Simulation summary

[LAK on r²SCAN geometries] InGaZnO4 in a low-density amorphous state at 5.53 g/cm³, Ga atom (bonded to 4 O; 3.65 Å from the defect) at an O vacancy holding one H (charge -1; as H on metal; the missing O was bonded to 1 In and 2 Ga; nearest metals Ga at 1.6 Å, In at 2.1 Å, Ga at 2.5 Å, Zn at 3.4 Å and In at 3.5 Å) (remark: such values missed their lab check; a learned potential made the glass; metals trap two of the electrons, and in HSE06 such forms are almost never as stable as charge +1; includes a lasting rearrangement of the glass): C_Q (e²qQ/h) of ⁷¹Ga = 18.2 MHz
[r²SCAN] glassy Ga2O3, Ga atom (bonded to 4 O at 1.81 to 1.86 Å) (the lower in coupling of 2 such), non-defective cell, melt-quench realization 4 (remark: such values missed their lab check; a learned potential made the glass): C_Q (e²qQ/h) of ⁷¹Ga = 7.5 MHz, quadrupolar asymmetry parameter ηQ = 0.84